DFT results

gas-phase reaction TaEtF4 → TaF4 + Et by PBE0-D3(BJ) => d(Ta-C) to the leaving ligand in the reactant 2.123 Å, total Wiberg-Mayer bond order to the dissociating ligand 0.94, relaxed force constant (1/compliance constant) of the scissile bond 228 N/m, atoms-in-molecules (AIM) charge on the leaving ligand in the reactant -0.33 e, non-ZPE-corrected dissociation energy to fragments in their unrelaxed geometries 350 kJ mol⁻¹
gas-phase reaction Ta(nBu)Cl4 → TaCl4 + nBu by PBE0-D3(BJ) => d(Ta-C) to the leaving ligand in the reactant 2.134 Å, total Wiberg-Mayer bond order to the dissociating ligand 0.91, relaxed force constant (1/compliance constant) of the scissile bond 202 N/m, atoms-in-molecules (AIM) charge on the leaving ligand in the reactant -0.31 e, non-ZPE-corrected dissociation energy to fragments in their unrelaxed geometries 322 kJ mol⁻¹
gas-phase reaction Ta(tBu)F4 → TaF4 + tBu by PBE0-D3(BJ) => d(Ta-C) to the leaving ligand in the reactant 2.139 Å, total Wiberg-Mayer bond order to the dissociating ligand 0.86, relaxed force constant (1/compliance constant) of the scissile bond 201 N/m, atoms-in-molecules (AIM) charge on the leaving ligand in the reactant -0.28 e, non-ZPE-corrected dissociation energy to fragments in their unrelaxed geometries 327 kJ mol⁻¹
the gas-phase reaction Ta(CH2SiMe3)Cl4 → TaCl4 + CH2SiMe3 by PBE0-D3(BJ) => d(Ta-C) to the leaving ligand in the reactant 2.088 Å, total Wiberg-Mayer bond order to the dissociating ligand 0.99, relaxed force constant (1/compliance constant) of the scissile bond 222 N/m, atoms-in-molecules (AIM) charge on the leaving ligand in the reactant -0.30 e, non-ZPE-corrected dissociation energy to fragments in their unrelaxed geometries 378 kJ mol⁻¹